DFT results

r2SCAN+rVV10 gives the anatase polymorph of TiO₂ doped substitutionally with 1 Y (for Ti) and interstitially with 1 Li per 16 formula units (lowest arrangement found, stress-free, space group P1, the ideal anatase cell's axes a ≤ b) (remark: not checked against measurements; the cell is polar, so this may be a frozen ferroelectric's response; includes local shifts around the defects) a P_ionic from formal oxidation states of 2.6 μC/cm2.
DFT (LDA) gives perovskite BaTiO3 with 1 Na for Ba and 1 F for O in 8 formula units (lowest arrangement found, stress-free, space group Cm, pseudocubic axes a ≤ b ≤ c) (remark: not checked against measurements; functionals give different space groups; the cell is polar, so this may be a frozen ferroelectric's response; includes local shifts around the defects) a P_ionic from formal oxidation states of 16.7 μC/cm2.
DFT (PBEsol) gives In/F co-doped CaTiO₃ perovskite (1 In replacing Ti and 1 F replacing O per 8 f.u.) (lowest arrangement found, stress-free, space group P1, pseudocubic axes a ≤ b ≤ c) (remark: not checked against measurements; functionals disagree on how polar it is; the cell is polar, so this may be a frozen ferroelectric's response; includes local shifts around the defects) a P_ionic from formal oxidation states of 8.5 μC/cm2.
DFT (PBEsol) predicts that perovskite BaZrO3 with 1 Zn for Zr and 1 O vacancy in 8 formula units (lowest arrangement found, stress-free, space group Cm, pseudocubic axes a ≤ b ≤ c) (remark: not checked against measurements; the cell is polar, so this may be a frozen ferroelectric's response; includes local shifts around the defects) has a P_ionic from formal oxidation states of 5.7 μC/cm2.